DFT results

Crystal; Symmetry; Theory; Remark; Enthalpy of mixing ΔH_mix from the Cm end members IrNiCu5 and IrNiAg5 [meV/atom]
IrNiCu2Ag3; Cm, monoclinic; vdW-DF-C09; doubtful: it includes the strain energy of another functional's geometry; 68.90
IrNiCuAg4; Cm, monoclinic; r2SCAN+rVV10; doubtful: it includes the strain energy of another functional's geometry; 48.38